{"formula": "Ti₂AlN(101̄0) [P6₃/mmc]/CdSe(110) [F4̄3m]", "xc": "r2SCAN+rVV10 with HSE06 band edges", "remark": "this method failed a lab check: a barrier's change between two metals on one substrate", "n-type Schottky barrier [eV]": -0.398, "p-type Schottky barrier [eV]": 1.79}
{"formula": "Cmcm CrB(111) on Fm-3m CaF2(110)", "xc": "r2SCAN+rVV10 with HSE06 band edges", "remark": "this method failed a lab check: a barrier's change between two metals on one substrate", "n-type Schottky barrier [eV]": 4.18, "p-type Schottky barrier [eV]": 5.31}
{"formula": "Fe₂B(101) [I4/mcm]/Mg₂V₂O₇(010) [P1̄]", "xc": "r2SCAN+rVV10 with HSE06 band edges", "remark": "this method failed a lab check: a barrier's change between two metals on one substrate", "n-type Schottky barrier [eV]": 0.596, "p-type Schottky barrier [eV]": 3.63}
{"formula": "amorphous SiO₂/HfO₂ with a dipole layer of Ta oxide", "xc": "r2SCAN", "remark": "a learned potential made the glass", "added thickness [angstrom]": 3.31, "per-cation energy referenced to the corresponding crystalline oxide [eV]": 0.171}